DFT results

1. monoclinic ZrO$_2$ (space group P2$_1$/c, no. 14), $\mathrm{Y_{Zr}}$, charge 0, spin 1/2, about C1 symmetry, nucleus: Zr with 7 O at 2.06 to 2.19 Å, 2.19 Å from the atom with the most spin: DD-PBE0 on HSE06 geometries (remark: a lower, rearranged state exists) quadrupole coupling eQVzz/h of ⁹¹Zr -27.3 MHz, net spin on the atom (in its Voronoi cell) -0.014 electrons
2. ordered Hf$_{0.5}$Zr$_{0.5}$O$_2$ (space group Pc, no. 7), $\mathrm{Ta_{Hf}}$–$\mathrm{Al_{Zr}}$ complex, polar orthorhombic phase, Hf and Zr in alternate (001) planes, charge +1, spin 1/2, about C1 symmetry, nucleus: Zr with 7 O at 2.04 to 2.30 Å, 3.67 Å from the atom with the most spin: DD-PBE0 on HSE06 geometries (remark: not checked against measurements; a lower, rearranged state exists; the sign means little, as η is near 1) quadrupole coupling eQVzz/h of ⁹¹Zr -19.2 MHz